Computed values

- BaCdOPo [P63mc, No. 186], +2.25% biaxial strain parallel to (10-10): TASK calculated minimum vertical band gap 1.905 eV
- Au2N2C2SO [Pm, No. 6], +2% biaxial strain parallel to (001): r2SCAN+D3(BJ) calculated minimum vertical band gap 2.318 eV